Simulation summary

Formula	Theory	Remark	Result
one gallium atom on an unsupported 1T-SnS2 monolayer with two sulfur vacancies, one on each side, at the closest possible distance	rev-vdW-DF2 on r2SCAN+rVV10 geometries	not checked against measurements; may not be converged	permeation barrier across the sheet, referenced to the landing site 0.99 eV
one iron atom on an unsupported 1H-MoSe2 monolayer with two neighbouring columns of selenium removed	RPBE on r2SCAN+rVV10 geometries	not checked against measurements; leaving the opening costs more	permeation barrier across the sheet, referenced to the landing site 0.45 eV; cross-layer diffusion barrier from the global-minimum site 0.47 eV
one Li atom on free-standing graphene with a single C vacancy, at 6% biaxial tension	rev-vdW-DF2 on r2SCAN+rVV10 geometries	not checked against measurements; leaving the opening costs more	permeation barrier across the sheet, referenced to the landing site 1.17 eV
one Pt atom on defect-free freestanding single-layer 1H-TaS2	r2SCAN+rVV10 on rev-vdW-DF2 geometries	not checked against measurements; noisy, as this method makes the sheet falsely magnetic	permeation barrier across the sheet, referenced to the landing site 2.45 eV; cross-layer diffusion barrier from the global-minimum site 2.66 eV
single Al atom on free-standing graphene with a six-atom vacancy (one ring removed) whose 6 edge atoms are each terminated by one H	RPBE on r2SCAN+rVV10 geometries	not checked against measurements	permeation barrier across the sheet, referenced to the landing site 1.65 eV
single Au atom on freestanding 1H-MoTe2 monolayer with an Te divacancy formed by removing the top and bottom Te atoms of one column	rev-vdW-DF2 on r2SCAN+rVV10 geometries	not checked against measurements; leaving the opening costs more	permeation barrier across the sheet, referenced to the landing site 0.76 eV; cross-layer diffusion barrier from the global-minimum site 0.72 eV
single Sr atom on free-standing graphene with a mono-H-terminated divacancy (4 rim atoms, one H each)	RPBE on r2SCAN+rVV10 geometries	not checked against measurements	permeation barrier across the sheet, referenced to the landing site 3.00 eV; cross-layer diffusion barrier from the global-minimum site 3.07 eV
one Ca atom on free-standing monolayer h-BN with a six-atom hole (one ring) whose 6 rim atoms each carry one H	r2SCAN+rVV10	not checked against measurements	permeation barrier across the sheet, referenced to the landing site 1.43 eV
Ir single atom on a free-standing 1H-WS2 monolayer with a single O-for-S substitution in the top S layer	RPBE on r2SCAN+rVV10 geometries	not checked against measurements	E_b(top→bottom) through the sheet, referenced to the landing site 3.60 eV; E_a for penetration of the sheet from below, from the landing site 4.12 eV
Na adatom on free-standing 1H-WS2 monolayer with a W monovacancy	rev-vdW-DF2 on r2SCAN+rVV10 geometries	not checked against measurements; leaving the opening costs more	permeation barrier across the sheet, referenced to the landing site 1.17 eV